First-principles data

MeCHO adsorbed on hydroxylated monoclinic ZrO2(-111), with 4.5 bridging OH per nm², associative (non-dissociative) adsorption at 0.75 nm⁻² by r2SCAN+rVV10 (remark: a bond of the surface opens) → net Bader charge on the adsorbate -0.13 e, vacuum level shift on adsorption -0.18 eV
cluster of 4 Pt atoms on the bare MgO(100) surface, most stable three-dimensional or standing geometry by r2SCAN+rVV10 → shortest Pt-Pt distance within the cluster 2.51 Å, shortest distance to a surface O atom 2.10 Å, net Bader charge on the cluster -0.74 e, net Hirshfeld spin moment on the cluster 1.8 μB, adhesion energy against the free cluster frozen in this shape (positive if bound) 4.91 eV
cubic In2O3, Si–O complex (Si_In–O_i), charge +2, spin 1/2, on the In site with 6 O at a mean 2.19 Å, about C1 symmetry, nucleus: In with 6 O at 2.07 to 2.49 Å, 3.09 Å from the atom with the most spin by r2SCAN on HSE06 geometries → net spin on the atom (in its Voronoi cell) 0.002 electrons
amorphous oxide with a metal composition of In:Ga:Zn = 5:1:3, O atom (bonded to 2 In, 1 Ga and 1 Zn; 3.39 Å from the defect) at interstitial H (charge -1; as a hydroxyl; nearest metals Zn at 2.4 Å, In at 2.6 Å, In at 2.7 Å, In at 2.7 Å and In at 2.8 Å) by r2SCAN (remark: not checked against measurements; a learned potential made the glass; it may ionize in a larger cell; metals trap two of the electrons, and in HSE06 such forms are almost never as stable as charge +1; without the cell's charged background, about 0.2 eV higher per unit of positive charge; with the core hole its sign may differ) → initial-state O 1s binding-energy shift (relative to its element's mean in the defect-free film) 0.04 eV, initial-state O 1s binding-energy shift (relative to the same atom without the defect) -0.34 eV
H2O adsorbed on Cu(100), with half a layer of Cl in fourfold hollows (c(2×2)), associative (non-dissociative) adsorption at 0.99 nm⁻² by r2SCAN+rVV10 → net Bader charge on the adsorbate 0.00 e, work function change on adsorption 0.06 eV
gaseous HfHF2⁻, singlet, anion of: difluorohydridohafnium by ωB97X-D3(BJ) → Hf-H distance 1.929 Å, Hf-F distance (center to ligand) 1.946 Å, F-Hf-F angle 123 degrees, F-Hf-H angle 118 degrees
0.25 ML O(hcp)/Ru(0001)-(2×2), surface Ru atom (bonded to 9 Ru, and to S of the adsorbate; 1.2 Å below the adsorbate-free surface's top heavy atom; one of 2 alike) beside the adsorbed product of the step H2S → SH* + H* (H2S dissociates at a bond to H), surface coverage 0.99 nm⁻² by PBEsol ΔSCF on r2SCAN+rVV10 geometries (remark: the product may have lower forms) → core-level Ru 3d5/2 binding energy (from the Fermi level, calibrated to one measured line) 279.71 eV, core-level Ru 3d5/2 binding-energy shift (relative to the substrate's own line) -0.28 eV
gas-phase dissociative electron attachment e⁻ + Si(vinyl)Cl3 → Si(vinyl)Cl2⁻ + Cl by B2GP-PLYP-D3(BJ)//ωB97X-D3(BJ) (remark: not checked against measurements) → thermochemical threshold energy at 0 K 2.44 eV
rutile phase of TiO2, pseudomorphic (111) layer on MoO2, C2/c symmetry by r2SCAN+rVV10 (remark: not checked against measurements) → mean bond length of Ti 1.939 Å, shortest bond of Ti 1.828 Å, effective coordination number of Ti 5.4, largest displacement of Ti from its ideal site 0.24 Å, largest displacement of O from its ideal site 0.05 Å
gas-phase ion-pair dissociation e⁻ + NbO(NH2)3 → Nb(NH2)3⁺ + O⁻ + e⁻ by B2GP-PLYP-D3(BJ)//ωB97X-D3(BJ) (remark: not checked against measurements; a structure keeps a stray imaginary mode) → thermochemical threshold energy at 0 K 12.44 eV
first intermediate in the aqueous cleavage of the Si-N bond of Si(CH3)(NH2)2-NHSiH3 (a cluster model of SiCN) by F⁻, 3 further explicit waters, etchant at 1 mol/L, associative path; at this point: adduct by B3LYP-D4/C-PCM → Si-N distance (bond to the leaving group) 1.759 Å, Si-F distance (new bond) 1.931 Å, angle between the new bond and the bond to the leaving group 83 degrees
amorphous oxide with a metal composition of In:Ga:Zn = 2:1:1, In atom (bonded to 6 O; 3.75 Å from the defect) at an O vacancy holding one H (charge -1; as H on metal; the missing O was bonded to 3 In and 1 Zn; nearest metals Ga at 1.6 Å, In at 1.7 Å, In at 2.4 Å, Zn at 3.0 Å and In at 3.6 Å) by r2SCAN (remark: not checked against measurements; a learned potential made the glass; metals trap two of the electrons, and in HSE06 such forms are almost never as stable as charge +1; without the cell's charged background, about 0.2 eV higher per unit of positive charge; with the core hole its sign may differ) → initial-state In 1s binding-energy shift (relative to its element's mean in the defect-free film) -0.14 eV, initial-state In 1s binding-energy shift (relative to the same atom without the defect) -0.09 eV
tetragonal NbAl3 (I4/mmm), random distribution of aluminum vacancies, DO22 structure, 3.1 defects/100 lattice sites = 4% of Al positions by LDA on PBEsol geometries → density of states at the Fermi level 0.40 states/(eV atom)
metathesis reaction SiH2Cl2 + BH3 → SiH3Cl + BH2Cl in the gas phase by ωB97X-D3(BJ) → Si-Cl distance (reacting bond in the first reactant) 2.04 Å, Si-Cl Mayer bond order (reacting bond in the first reactant) 1.18, Hirshfeld charge on the Si in the first reactant 0.35 e, B-H distance (reacting bond in the second reactant) 1.20 Å, B-H Mayer bond order (reacting bond in the second reactant) 0.98, Hirshfeld charge on the B in the second reactant 0.18 e
gas-phase dissociation S(OH)(OEt) → S(OH) + OEt by CCSD(T)//ωB97X-D3(BJ) (remark: not checked against measurements; a structure keeps a stray imaginary mode) → bond dissociation energy at 0 K 2.78 eV
α-quartz SiO2 (P3221), interstitial Au, in its lowest form at each charge by DD-r2SCAN (remark: a doubtful state; not checked against measurements) → lowest principal value of the elastic dipole (positive if it expands the crystal) (charge -1, Fermi level at the valence band top) 1.0 eV, middle principal value of the elastic dipole (positive if it expands the crystal) (charge -1, Fermi level at the valence band top) 13.2 eV, highest principal value of the elastic dipole (positive if it expands the crystal) (charge -1, Fermi level at the valence band top) 17.1 eV